Simulation summary

Q: What does SG4 give for Bi substituting for Se (next to 2 Ge and 1 Sn) in a sheet of SnGeSe2 (1 in 16) (remark: doubtful)?
A: The energy of substitution is 1.4 eV.

Q: What does SevenNet-l3i5 (machine-learned potential) give for Ba$_2$SrLu$_4$O$_9$ (barium strontium lutetium oxide) (R32)?
A: The elastic constant C$_{44}$ is 41.77 GPa, the maximum zone-centre phonon frequency ω$_{max}$ of the modelled cell is 653.0 cm^-1, the excess enthalpy over a mechanical mixture of R32 Ba$_3$Lu$_4$O$_9$ and R32 Sr$_3$Lu$_4$O$_9$ is 13.95 meV atom⁻¹, the Poisson's ratio (Hill) is 0.286, the polycrystalline longitudinal elastic wave velocity v$_l$ is 4.844 km/s and the speed of sound (shear waves, polycrystal) is 2.653 km/s.

Q: What does r²SCAN give for the (0001) facet of RhPd$_3$As$_8$ (rhodium palladium arsenide) (R$\bar{3}$) (6.9 Å thick) (remark: doubtful: the cells may differ in a second way, such as a distortion that only some of them made, so their differences needn't come from the stated change)?
A: The electronic DOS in a window of about ±0.2 eV centered on the Fermi energy is 0.465 states/eV per atom.

Q: What does PBEsol give for CrAlF$_6$ (chromium aluminum fluoride) (R$\bar{3}$)?
A: The mean atomic volume is 11 A^3/atom.

Task: estimate the PBEsol result for the (001) facet of AlDyO$_3$ perovskite (10.3 Å thick) (remark: doubtful).
Answer: surface energy σ 1.6 J/m^2

Task: estimate the HSE06 result for the (100) facet of Pt-Cu compound Pt$_5$Cu$_4$ (I4/mmm) (16.1 Å thick) (remark: doubtful: it includes the strain energy of another functional's geometry).
Answer: surface energy σ 1.6 J/m^2

Task: estimate the HSE06 result for the (100) surface of YbNi2P2 (I4/mmm) (11.5 Å film) (remark: doubtful: it includes the strain energy of another functional's geometry).
Answer: surface energy σ 1.4 J/m^2

Q: What does rev-vdW-DF2 give for 2H-VS2 (P63/mmc)?
A: The lattice constant a is 3.158 Å, the unit-cell parameter c is 11.84 Å, the calculated density is 3.737 g/cm³, the avg. NN distance r$_{NN}$ is 2.350 Å and the average layer-to-layer distance is 5.918 Å.

Task: estimate the r²SCAN result for a (001) film of NbV2Ga2 (about 10 Å thick ({110} on the underlying tetragonal axes)).
Answer: magnetic moment per atom 0.4 μB per atom

Task: estimate the r²SCAN result for HfV2O6 (C2/m).
Answer: magnetic moment per atom 0.2 μB per atom

Task: estimate the HSE06 result for the (001) surface of Ti2Nb3N5 (C2/m) (14.5 Å film).
Answer: computed band gap 0.0 eV

Task: estimate the HSE06 result for AgBC$_4$N$_4$ (P$\bar{4}$3m).
Answer: mean atomic volume 19 A^3/atom

Q: What does PBEsol give for the (11$\bar{2}$0) facet of Nb$_2$CP MAX phase (4.9 Å thick)?
A: The electronic DOS in a window of about ±0.2 eV centered on the Fermi energy is 0.528 states/eV per atom.

Q: What does r²SCAN give for the Ca-Pt-Cu-Ga compound CaPtCuGa$_2$ (I$\bar{4}$m2)?
A: The ΔE$_f$ is -0.6 eV per atom.

Q: What does PBEsol give for a (100) film of BaMgIn3 (about 7 Å thick)?
A: The electronic DOS in a window of about ±0.2 eV centered on the Fermi energy is 0.826 states/eV per atom.

Task: estimate the r2SCAN+SOC result for the (100) surface of YWN3 (Ama2) (7.5 Å film) (remark: doubtful: it includes the strain energy of another functional's geometry).
Answer: surface energy σ 1.4 J/m^2

Task: estimate the MACE-MPA-0 (machine-learned potential) result for the (10-10) surface of Sc4IrCu2Zn (R-3m) (5.3 Å film).
Answer: surface energy σ 1.4 J/m^2

Task: estimate the r²SCAN result for the (110) facet of Pt-Au-Zn compound Pt$_2$AuZn$_3$ (P4/mmm) (4.0 Å thick).
Answer: computed band gap 0.0 eV

Q: What does LDA give for the (11$\bar{2}$0) facet of zeta-V$_4$C$_3$ (5.8 Å thick)?
A: The electronic DOS in a window of about ±0.2 eV centered on the Fermi energy is 0.761 states/eV per atom.

Task: estimate the r²SCAN result for a neutral Ga interstitial in Ga2SSe2 (I41md) (50-atom cell).
Answer: max. displacement of host atoms 0.491 Å

Task: estimate the PBEsol result for a (110) film of Mg-Ti-Cu-In compound MgTiCuIn (thickness ≈ 11 Å, Ga substituted for the outermost In).
Answer: work function 4.0 eV

Task: estimate the HSE06 result for Ru$_{\mathrm{Fe}}$ in Sr-Fe-In compound SrFe$_2$In$_3$ (Cmcm) (1 in every 8 substituted) (remark: not the ground state).
Answer: energy of substitution -0.4 eV

Q: What does TM give for the (111) facet of L12 Cu$_3$Ag (8.6 Å thick) (remark: doubtful: it includes the strain energy of another functional's geometry)?
A: The surface energy σ is 1.6 J/m^2.

Q: What does DD-r2SCANH give for As$_{\mathrm{P}}$ in chalcopyrite MgGeP$_2$ (1 in every 16 substituted)?
A: The computed widest band gap in the vicinity of the Fermi level is 2.255 eV and the computed energy gap between occupied and unoccupied states is 2.255 eV.
In the lab, undoped MgGeP2 (sphalerite, F-43m) shows a band gap of 2.0 eV.